Simulation summary

Within optB86b-vdW on r²SCAN geometries, Ru replacing vanadium (Ru_V) in V2AlC (P6_3/mmc) (remark: not checked against measurements) is found to have a heat of solution of ruthenium (references: bulk Ru and bulk V) of 1.14 eV.

C bound to a monovacancy in Ta (Im-3m) (C next to 6 Ta, including the vacancy's formation, C taken from diamond) was studied in RPBE on rescaled r²SCAN geometries (remark: not checked against measurements), where its solution energy without ZPE correction equals 1.39 eV.

F at a vacancy trap on the Al sublattice of Ni3Al (Pm-3m) (F next to 1 Al and 2 Ni, one Ni atom moved from its own site to a site of Al, including the vacancy's formation, F taken from HF with release of H2, removed Al referred to the pure element) was studied in DFT-r2SCAN (remark: not checked against measurements; run without spin, though r2SCAN would give the crystal moments), where its solution energy without ZPE correction equals 5.01 eV and its solution energy E_sol including zero-point energy equals 4.93 eV.

Within rev-vdW-DF2 on r²SCAN+rVV10 geometries, one N2 molecule in PSG with a 1:8 P:Si atomic ratio (modeled as Si32P4O74) (at one cell's lowest site, centred 3.21 Å from the nearest atom of the undisturbed glass, closest contact N to O 3.08 Å) (remark: not checked against measurements; the glass is a bond-switching model) is found to have an incorporation energy E_inc (free-gas reference, negative means bound) of -0.32 eV.

A Cl interstitial defect (Cl_i) in OsAl (Pm-3m) (most stable site, Cl next to 2 Al and 4 Os, Cl taken from Cl2 gas) was studied in DFT-r2SCAN (remark: not checked against measurements), where its solution energy without ZPE correction equals 5.98 eV and its solution energy E_sol including zero-point energy equals 6.03 eV.

an extra Na atom in amorphous SiO2 of ordinary density, built by bond switching (charge +1, Fermi level at mid-gap, mean over cells' lowest sites) was studied in HSE06 on r²SCAN geometries (remark: not checked against measurements; the glass is a bond-switching model), where its E_sol (ref. free Na atom) equals -3.00 eV.

N at a vacancy trap on the Ti sublattice of TiAl3 (I4/mmm) (N next to 4 Al and 1 Ti, including the vacancy's formation, N taken from NH3 with release of H2, removed Ti referred to the pure element) was studied in DFT-r2SCAN (remark: not checked against measurements), where its solution energy without ZPE correction equals 2.66 eV and its solution energy E_sol including zero-point energy equals 2.23 eV.

Within DFT-r2SCAN, Mn replacing N (Mn_N) in HfN (Fm-3m) (rich limits set by the pure elements or spontaneous vacancies, ignoring other compounds) (remark: not checked against measurements) is found to have a dissolution energy of Mn from bulk Mn (Hf-rich) of 4.36 eV and a dissolution energy of Mn from bulk Mn (N-rich) of 5.24 eV.

Interstitial Mg in NiSi (Pnma) was studied in optB86b-vdW on r²SCAN geometries (remark: not checked against measurements; it pushes an atom of Ni off its site), where its heat of solution of Mg from bulk magnesium equals 2.80 eV.

One H2 molecule in hydrogen-free a-SiOC containing 9 at.% carbon (Si42C10O64 cell) (at one cell's lowest site, centred 3 Å from the nearest atom of the undisturbed glass, closest contacts H to O 2.71 Å and H to O 2.94 Å) was studied in r²SCAN+rVV10 (remark: not checked against measurements; the glass is a bond-switching model), where its incorporation energy E_inc (free-gas reference, negative means bound) equals -0.13 eV and its zero-point correction to the dissolution energy equals 0.06 eV.

N trapped at a vacancy of Ir in IrAl (Pm-3m) (N next to 4 Al and 1 Ir, including the vacancy's formation, N taken from N2 gas, removed Ir referred to the pure element) was studied in r²SCAN+rVV10 on rescaled r²SCAN geometries (remark: not checked against measurements; the real crystal is probably full of vacancies, unlike this ideal one), where its solution energy without ZPE correction equals 1.44 eV and its impurity solution energy after r2SCAN zero-point correction equals 1.47 eV.

Ru on W's site in WSi2 (I4/mmm) was studied in DFT-r2SCAN (remark: not checked against measurements; may not be converged with the cell's size), where its heat of solution of ruthenium (references: bulk Ru and bulk W) equals 0.38 eV.

Within DFT-r2SCAN, W on Nb's site in Nb (Im-3m) (remark: not checked against measurements) is found to have a heat of solution of W from bulk tungsten of -0.04 eV.

One triplet O2 molecule in amorphous SiBCN with 8% H (modelled as Si28B24N54C8H10) (at one cell's lowest site, centred 2.82 Å from the nearest atom of the undisturbed glass, closest contact O to H 2.57 Å) was studied in r²SCAN+rVV10 (remark: not checked against measurements; the glass is a bond-switching model; the search can miss sites where the gas takes an electron or reacts), where its incorporation energy E_inc (free-gas reference, negative means bound) equals -0.36 eV and its zero-point correction to the dissolution energy equals 0.01 eV.

Within PBEsol on r²SCAN geometries, a single Sb impurity in OSG (SiCOH) with a CH3/Si ratio of 1 (charge +2, Fermi level at mid-gap, mean over cells' lowest sites) (remark: not checked against measurements; the glass is a bond-switching model) is found to have a heat of solution relative to bulk Sb of 5.64 eV and an E_sol (ref. free Sb atom) of 2.54 eV.

an interstitial Ir atom in amorphous hydrogenated silicon carbonitride, a-SiCN:H, containing 39 at.% H (charge 0, mean over cells' lowest sites) was studied in r²SCAN+rVV10 on r²SCAN geometries (remark: not checked against measurements; the glass is a bond-switching model), where its heat of solution relative to bulk Ir equals 1.88 eV and its E_sol (ref. free Ir atom) equals -5.69 eV.